Cs₂CdNp₂S₆ in C2/m, no. 12 by r²SCAN+rVV10 -> energy above hull 0.0 meV/atom, cohesive energy 4.43 eV/atom, density 5.14 g/cm³, formation energy with spin-orbit coupling -1.587 eV/atom
Y₈Bi₃Sb₃ in C2, no. 5 by r²SCAN+rVV10 -> states at the Fermi level 0.47 per eV per atom
ZrTaFe₂ in P4/mmm, no. 123 by r²SCAN -> largest spin moment within a sphere 1.52 μB
NaAcSn₂Br₈ in P2/m, no. 10 by r²SCAN+rVV10 -> volume 35 Å³ per atom
HgIn2PaBr6 in C2 by r²SCAN+rVV10 -> site moments (Pa) 0.96 μB
Rb₂PtAuO₄ in Amm2, no. 38 by r²SCAN -> largest spin moment within a sphere 0.34 μB
Ni₇CuZn₄ in P1̄, no. 2 by r²SCAN -> net magnetic moment 0.1 μB per atom
Zr₂TeSe₂ in Immm, no. 71 by r²SCAN+rVV10 -> field gradient Vzz (Se) 0.54 ×10²¹ V/m², field gradient's asymmetry (Se) 0.21